Compound; Symmetry; Method; net spin moment [μB/atom]
HfSi2O6; Pbcn; r2SCAN; 0.0
AsHgI3Zn2; Pmm2; r²SCAN+rVV10; 0.0